We ran r²SCAN+rVV10 on the reaction MoOCl4 → MoOCl3* + Cl* at a full inhibitor layer of bis(dimethylamino)dimethylsilane (bound by SiMe2(NMe2)2 → SiC6H17N2* + ½ H2; 2.0 per nm²), less one molecule per cell, on Mo(110) (clean surface) (1.54 nm² surface unit cell) and found that its Bader charge of the reacting Cl atom at the transition state is -0.65 e.